{"compound": "non-crystalline InGaZnO4 formed by cooling at 270 kelvin per picosecond", "system": "Ga atom (bonded to 4 O; 3.48 Å from the defect) at an O vacancy with one H 4.0 Å away (charge -1; as H on metal; the missing O was bonded to 2 In and 1 Ga; the metals nearest to the vacant site are Zn at 1.7 Å, In at 2.0 Å, In at 2.5 Å, Zn at 3.0 Å and Ga at 3.5 Å)", "method": "DFT-r2SCAN", "remark": "not checked against measurements; a learned potential made the glass; it may ionize in a larger cell; metals trap two of the electrons, and in HSE06 such forms are almost never as stable as charge +1; without the cell's charged background, about 0.2 eV higher per unit of positive charge; with the core hole its sign may differ", "initial-state Ga 1s core-level shift (CLS) from the mean Ga binding energy in the defect-free film [eV]": -0.04, "Ga 1s binding energy shift in the initial-state approximation, relative to the same atom without the defect [eV]": -0.04}
{"compound": "diamond cubic silicon", "space_group": "Fd-3m, #227", "system": "Zn at a substitutional site paired with an interstitial C atom, M_tot = 0 μ_B at q = 0, M_tot = 1 μ_B at q = -1, metastable state at q = -1", "method": "DD-r2SCAN", "remark": "it has rearranged away from the named sites; the same atoms are lower as another defect; such values missed their lab check", "E_abs for electron photoemission to the conduction band from q = -1 (vertical) [eV]": 0.11, "vertical luminescence energy for valence-band hole capture, initial defect charge -1 [eV]": 1.03}
{"compound": "interstitial O near the interface of amorphous Al2O3 on amorphous In3GaZn2O8", "system": "2.9 Å into the amorphous Al2O3 from interface 2, bonded to 2 Al + 1 In at charge +2, bonded to 2 Al + 1 Zn at charge -2", "method": "TASK", "remark": "one site in one model; the glass itself may hold the carrier; includes a wider rearrangement of the stack; the defect moves or rebonds away from this site; not converged with the cell's size; its depth differs with its charge; the same calculation in HSE06 missed its lab check", "ε(0/-2) − E_VBM, a-In3GaZn2O8 [eV]": 0.49}
{"compound": "amorphous In-Ga-O with In:Ga = 1:2", "system": "O atom (bonded to 3 Ga; to 1 In and 3 Ga without the defect; 2.53 Å from the defect) at an O vacancy (charge 0; the missing O was bonded to 3 Ga; nearest metals Ga at 1.6 Å, Ga at 1.7 Å, Ga at 2.3 Å, Ga at 2.9 Å and Ga at 3.1 Å)", "method": "DFT-r2SCAN", "remark": "not checked against measurements; a learned potential made the glass; with the core hole its sign may differ", "initial-state O 1s core-level shift (CLS) from the mean O binding energy in the defect-free film [eV]": -0.17, "O 1s binding energy shift in the initial-state approximation, relative to the same atom without the defect [eV]": 0.17}
{"compound": "interstitial Al atom in sp²-bonded a-BN", "system": "charge state +1, E_F at midgap, averaged over the lowest-energy site of each cell", "method": "PBEsol on r2SCAN geometries", "remark": "not checked against measurements; the glass is a bond-switching model; charge or spin leaves the guest in some cells; the glass settled further in some cells", "formation energy in the Al-rich limit (bulk Al reference) [eV]": -2.50, "solution energy referenced to the isolated Al atom [eV]": -6.31}
{"compound": "Al2SbAs", "space_group": "P-4m2, #115", "system": "Se substitutional on Sb, ordered alloy, chemical potentials referenced to the elemental phases", "method": "rev-vdW-DF2 with HSE06 band edges", "remark": "not checked against measurements", "defect formation energy at mid-gap [eV]": -1.12, "favored charge state for the Fermi level at the gap center [e]": 1}
{"compound": "Al8SbAs7", "space_group": "F-43m, #216", "system": "Na substitutional on Al, ordered-alloy host, Wyckoff position 16e, coordinated by 4 As atoms (mean bond length 2.48 Å)", "method": "r2SCAN with HSE06 band edges + a polaron self-interaction correction", "remark": "may be too deep", "(2-/-) double acceptor level above the valence band [eV]": 0.84, "(2-/-) double acceptor level below the conduction band [eV]": 0.82}
{"compound": "monoclinic P21/c HfO2 with 6.25% cation-site Mg doping and 3.12% of O sites vacant for charge compensation", "system": "coherent with the (001) plane of the polar phase at -2% biaxial strain, in its own most stable orientation, one SQS supercell (Hf30Mg2O62)", "method": "r2SCAN+rVV10", "volumetric mass density [g/cc]": 9.990, "effective frequency of the polar phonons [cm⁻¹]": 362}
{"compound": "gas-phase reaction of AlH(CH3)2 with (CH3)3CNH2 giving AlH((CH3)3CNH)(CH3) and CH4", "method": "r2SCAN-D4//ωB97X-D3(BJ)", "298 K reaction enthalpy [kJ/mol]": -102.6}
{"compound": "Si0.5Ge0.5(100) dimer row with OH on Si and H on Ge in every dimer, alternating side to side", "system": "gain peak (mostly the antisymmetric N-C stretch of CH3 bonded to N) in the infrared difference spectrum (after less before, reacting groups only, field normal to the surface, 20 cm-1 line width) of the step O-H* + Hf(NMe2)4 → O-Hf(NMe2)3* + HNMe2, cell area 1.2 nm²", "method": "r2SCAN+rVV10", "remark": "not checked against measurements; one random arrangement of the alloy; the product may have lower forms", "IR intensity increase ΔI per cell, as one line of the same peak height [km/mol]": 37}
{"compound": "amorphous indium gallium zinc oxide with an atomic ratio of In:Ga:Zn = 2:3:1", "system": "O atom (bonded to 2 In and 1 Ga; 3.94 Å from the defect) at interstitial H (charge -1; as H on metal; nearest metals In at 1.9 Å, In at 1.9 Å, In at 2.8 Å, Ga at 3.0 Å and Ga at 3.1 Å)", "method": "DFT-r2SCAN", "remark": "not checked against measurements; a learned potential made the glass; usually not the lowest form at this charge; includes a lasting rearrangement of the glass; without the cell's charged background, about 0.2 eV higher per unit of positive charge; with the core hole its sign may differ", "initial-state O 1s core-level shift (CLS) from the mean O binding energy in the defect-free film [eV]": -0.95, "O 1s binding energy shift in the initial-state approximation, relative to the same atom without the defect [eV]": -0.77}
{"compound": "dimolybdenum carbide (Mo2C)", "space_group": "Pbcn, #60", "system": "Fe diffusing by the vacancy mechanism, substituting for Mo, with an Mo vacancy partner, cell setting a < c < b", "method": "PBEsol on r2SCAN geometries", "remark": "not checked against measurements", "solute–vacancy binding energy (positive = attractive) [eV]": 0.33}
{"compound": "Cd-doped CaTiO3 perovskite (1 Cd replacing Ca per 8 f.u.)", "system": "at zero stress, Pm phase, pseudocubic a ≤ b ≤ c", "method": "DFT-PBEsol", "remark": "not checked against measurements", "unit-cell dimension a [Å]": 3.796, "lattice parameter b [Å]": 3.803, "lattice constant c [Å]": 3.813, "formula-unit volume [Å3]": 55.04}
{"compound": "Al4Sb3As", "space_group": "P-43m, #215", "system": "Sn substitutional on As, alloy with ordered site occupancies", "method": "r2SCAN+rVV10 with HSE06 band edges", "remark": "spin-orbit coupling matters here, and is left out; this method missed its lab check", "(-/0) acceptor level above the valence band [eV]": 0.41, "(-/0) acceptor level below the conduction band [eV]": 1.01}
{"compound": "bare CoSi2(111), ending in a Si-Co-Si trilayer", "system": "ordered monolayer of the carboxylic acid C13H26O2 (R-COOH → RCOO* + ½ H2, R = dodecyl), 3.28 × 10¹⁴ molecules/cm², 2 per cell", "method": "rev-vdW-DF2", "remark": "not checked against measurements", "energy change per molecule on reaction of the gas with the uncoated surface (negative if energy is released) [eV]": -1.88, "reaction energy per unit area relative to the uncoated surface and gas-phase molecules (negative = favorable) [eV/nm²]": -6.2, "work function of the bare surface [eV]": 5.32}
{"compound": "(01-12) GaF3 at the fivefold site", "system": "reaction GaBr2* + F* + HBr(g) → GaBr3* + HF(g) at a top Ga atom (originally bonded to 5 F), 2.01 nm² surface cell", "method": "HSE06-D3(BJ)//r2SCAN+rVV10", "remark": "not checked against measurements; a state may be metastable", "ligand uptake energy (negative = exothermic) [eV]": 0.47}
{"compound": "initially unpassivated InP(110) with oxygen adsorbed to an areal density of 24.5 atoms/nm²", "system": "removal of one surface atom as InO(g), 1.47 nm² surface cell", "method": "RPBE//r2SCAN+rVV10", "remark": "not checked against measurements; a rebuilt layer, which a real surface needn't reach; an upper bound", "lowest removal energy found among the sites, with any ligands supplied by the surface [eV]": 3.77}
{"compound": "the reaction tmm* → CH2C(CH)CH2* + H* on Al/Cu-terminated η2-CuAl(001) (axes b < c < a)", "system": "tmm: trimethylenemethane", "method": "harmonic transition-state theory on r2SCAN+rVV10//rev-vdW-DF2", "remark": "the same calculation in rev-vdW-DF2 missed its lab check on barriers", "log₁₀ of the forward rate constant k_f (s⁻¹) at 200 °C": -5.4, "log₁₀ of the forward rate constant k_f (s⁻¹) at 300 °C": -2.2, "log₁₀ of the forward rate constant k_f (s⁻¹) at 400 °C": 0.1, "log10 of the reverse rate constant in s⁻¹ at 300 °C, per site at unit coverages": 5.2}
{"compound": "bare α-Al2O3(0001)", "system": "reaction AlCl3(DME)* + 3 H* (on O) → Al vacancy holding 3 H + AlCl3(DME)(g) (DME = 1,2-dimethoxyethane) at a top Al atom (originally bonded to 3 O), 1.37 nm² cell", "method": "rev-vdW-DF2//r2SCAN+rVV10", "remark": "not checked against measurements; a state may be metastable", "etch product desorption energy [eV]": 3.23}
{"compound": "hydroxylated monoclinic ZrO2(-111), with 4.5 bridging OH per nm²", "system": "surface Zr atom (bonded to 6 O, and to N of the adsorbate; 1.5 Å below the adsorbate-free surface's top heavy atom; one of 2 alike) beside the adsorbed product of the step O-H* + Ti(NMe2)4 → O-Ti(NMe2)3* + HNMe2, coverage 0.75 per nm²", "method": "PBEsol ΔSCF on r2SCAN+rVV10 geometries", "remark": "its lab check passed, but had no case like this; the product may have lower forms; less sure for a transition metal in a compound", "Zr 3d5/2 relative binding energy (substrate line set to zero) [eV]": -0.11}
{"compound": "initially unpassivated ZrN(100) with iodine adsorbed to an areal density of 4.8 atoms/nm²", "system": "0.84 nm² surface cell", "method": "rev-vdW-DF2//r2SCAN+rVV10", "φ [eV]": 5.41, "Φ(modified) − Φ(unmodified) [eV]": 2.68}
{"compound": "interstitial molecular O2 in amorphous In-Ga-Zn-O with In:Ga:Zn of 5:1:3", "system": "at a site beside a void where it rests at charge 0 as a triplet O2 molecule, with O bonded to Zn at 2.18 Å, Zn at 2.28 Å, and O bonded to In at 2.60 Å, Fermi level at the conduction band minimum, against O2 gas", "method": "DD-PBE0", "remark": "a learned potential made the glass; not checked against measurements, and a related check on crystals missed; without dispersion; one site in one model", "energy required to form the defect in charge state -1 [eV]": 0.15, "energy required to form the defect in charge state -2 [eV]": -0.37}
{"compound": "amorphous indium gallium zinc oxide with an atomic ratio of In:Ga:Zn = 4:2:3", "system": "O atom (bonded to 1 In, 1 Ga and 1 Zn; 3.16 Å from the defect) at an O vacancy (charge 0; the missing O was bonded to 2 In and 2 Zn; nearest metals Zn at 1.8 Å, In at 1.9 Å, Zn at 2.1 Å, In at 2.4 Å and Ga at 3.4 Å)", "method": "HSE06 on r2SCAN geometries", "remark": "such values missed their lab check; a learned potential made the glass; the sign means little, as η is near 1", "¹⁷O QCC (C_Q) [MHz]": 5.03}
{"compound": "ZB gallium arsenide", "system": "B substitutional on Ga paired with an interstitial H atom, charge +1, Cs symmetry, atom: the defect's H, with 1 As and 1 Ga as neighbours", "method": "DFT-r2SCAN", "remark": "the structure may be metastable in r2SCAN", "maximum eigenvalue of the atom's 3×3 on-site Hessian block (all other atoms frozen) [eV/Å²]": 14.9, "on-site force constant along the intermediate principal axis (all other atoms fixed) [eV/Å²]": 1.19, "smallest eigenvalue of the on-site force-constant matrix with all other atoms held fixed [eV/Å²]": 0.59, "harmonic zero-point energy difference (H minus D) [meV]": 53}
{"compound": "Si52N56H16 supercell representing Si-rich amorphous SiN:H with 13 at% H", "system": "reaction Si-Si + NH3 → Si-NH2 + H-Si of one molecule with one Si-Si bond, reacting bond 2.43 Å long, chosen for a low transition-state energy, attacked atom Si bonded to 3 N and 1 Si, leaving atom Si bonded to 1 H, 2 N and 1 Si, angles 106°, 110° and 117° to the bond", "method": "PBE0-D3(BJ) on r2SCAN+rVV10 geometries", "remark": "the glass is a bond-switching model; the highest of 2 saddles; leaves out any barrier to the bond's final parting; a higher saddle may lie on the way", "calculated HOMO–LUMO gap of the transition-state cell at Γ [eV]": 3.71}
{"compound": "hydrogen adatom on palladium (100)", "method": "transition-state theory on RPBE with PBEsol's prefactor", "remark": "the same calculation in r2SCAN+rVV10 missed its lab check on barriers; the saddle is unconfirmed; the slab's magnetism may be an artefact; only a scale, as the barrier is under 3 kT", "adatom hop rate per path along the easy diffusion direction at 25 °C [s⁻¹]": 7e+10, "adatom hop rate per path along the easy diffusion direction at 100 °C [s⁻¹]": 1.5e+11, "adatom hop rate per path along the easy diffusion direction at 250 °C [s⁻¹]": 3.5e+11, "adatom hop rate per path along the easy diffusion direction at 400 °C [s⁻¹]": 5.2e+11}
{"compound": "monoclinic hafnium oxide", "system": "Ba substitutional on Hf paired with a N substitutional on O, charge +2, spin 1/2, on the O site with 3 Hf at a mean 2.08 Å, about C1 symmetry, nucleus: O with 3 Hf at 2.06 to 2.10 Å, 2.53 Å from the atom with the most spin", "method": "DFT-HSE06", "isotropic hyperfine interaction with the oxygen-17 nucleus [MHz]": -6.15, "axial component of the ¹⁷O hyperfine tensor, (A∥ − A_iso)/2 [MHz]": -4.37, "electric quadrupole interaction constant eQV_zz/h of O-17 [MHz]": -1.15, "EFG asymmetry parameter η": 0.58, "local spin population from Voronoi analysis [electrons]": 0.024, "l = 0 projected spin population in the atom's PAW sphere [electrons]": 0.001}
{"compound": "4H-silicon carbide", "system": "Mg substitutional on Si, 4H polytype, charge +1, C3v symmetry, local vibrational mode: the 2nd highest of 3, mostly of atoms other than the defect's Mg, degenerate, in a phonon gap", "method": "DFT-r2SCAN", "squared amplitude of the normalized mass-weighted eigenvector on a C atom 2.11 Å from the defect Mg": 0.39, "squared amplitude of the normalized mass-weighted eigenvector on a C atom 2.15 Å from the defect Mg": 0.18, "squared amplitude of the normalized mass-weighted eigenvector on a C atom 2.10 Å from the defect Mg": 0.02}
{"compound": "sphalerite zinc selenide", "system": "Se interstitial, charge state 0", "method": "DFT-r2SCAN", "remark": "such values missed their lab check, which had only other elements", "initial-state Se 3d core-level shift (CLS) in binding energy vs. pristine bulk, mean over 2 atoms 1.2 Å from the defect centre [eV]": -0.17, "initial-state Zn 2p core-level shift (CLS) in binding energy vs. pristine bulk, mean over 2 atoms 2.6 Å from the defect centre [eV]": -0.09, "initial-state Zn 2p core-level shift (CLS) in binding energy vs. pristine bulk, mean over 2 atoms 3.0 Å from the defect centre [eV]": 0.01, "initial-state Se 3d core-level shift (CLS) in binding energy vs. pristine bulk, mean over 2 atoms 3.8 Å from the defect centre [eV]": 0.00, "initial-state Se 3d core-level shift (CLS) in binding energy vs. pristine bulk, mean over 2 atoms 4.1 Å from the defect centre [eV]": -0.14, "selenium 3d initial-state chemical shift in binding energy, referenced to the perfect lattice and averaged over the 2 atoms in the lower-valued of 2 distinct sets lying 4.2 Å from the centre of the defect [eV]": -0.08}
{"compound": "substitutional Pd on one Si site 2.7 Å below the Si-terminated IrSi(011) surface", "system": "shortest axis b, longest axis c", "method": "r2SCAN+rVV10 on rescaled rev-vdW-DF2 geometries", "remark": "the same calculation in rev-vdW-DF2 missed its lab check on pure metals", "Pd_Si defect formation energy with chemical potentials from solid Pd and solid Si [eV]": 3.36}
{"compound": "perfect crystal of fluorite NiSi2", "system": "strained in tension perpendicular to (111) at 0 K, lateral lattice vectors frozen, shear not allowed, minimal cell and hence no slip, tensile stress > 0", "method": "DFT-r2SCAN", "stress along the loading direction at 0% strain [GPa]": 0.0, "stress along the loading direction at 3% strain [GPa]": 7.6, "stress along the loading direction at 6% strain [GPa]": 13.0, "stress along the loading direction at 9% strain [GPa]": 17.1, "stress along the loading direction at 12% strain [GPa]": 20.4, "stress along the loading direction at 15% strain [GPa]": 22.5}
{"compound": "hexagonal gallium nitride", "system": "interstitial Mo atom, charge +1, spin 1/2, about C3v symmetry, nucleus: Mo with 6 N at 2.25 to 2.36 Å and 6 Ga at 2.30 to 2.69 Å, part of the defect and with the most spin", "method": "PBEsol on HSE06 geometries", "local spin population from Voronoi analysis [electrons]": 0.720}